| Compound | Symmetry | Case | Method | Remark | m_h* (harmonic average over directions) [mₑ] |
|---|---|---|---|---|---|
| Ba3Sn2 | P43212 | -1% uniaxial strain along [001] | mBJ | - | 0.875 |
| hexagonal Sn2SrPbO6 | P-6m2 | - | r²SCAN | doubtful | 1.294 |
| Ge3SiO8 | P2 | - | r²SCAN | doubtful | 1.041 |
| orthorhombic Sn5Ge3O8 | Imm2 | - | rVV10 | doubtful | 1.544 |